amorphous InGaZnO4, O atom (of a hydroxyl; neighbours Ga at 2.00 Å (which has 5 O), In at 2.28 Å (5 O); H at 0.982 Å; 0.98 Å from the defect) at interstitial H (charge +1; as a hydroxyl; nearest metals Ga at 2.4 Å, In at 2.6 Å, Ga at 2.8 Å, Ga at 2.9 Å and Zn at 3.0 Å), 1 eV broadening, energy scale calibrated to ZnO's measured peak by r2SCAN with a full core hole (remark: such values missed their lab check; a learned potential made the glass; includes a lasting rearrangement of the glass) => onset of the O K-edge absorption (where the cross-section reaches 0.25 Mb) 533.23 eV, centroid of the O K-edge absorption (over 528 to 548 eV) 539.19 eV, peak energy of the O K-edge absorption (1st of 3 peaks) 535.0 eV, peak energy of the O K-edge absorption (2nd of 3 peaks) 537.9 eV, peak energy of the O K-edge absorption (3rd of 3 peaks) 539.5 eV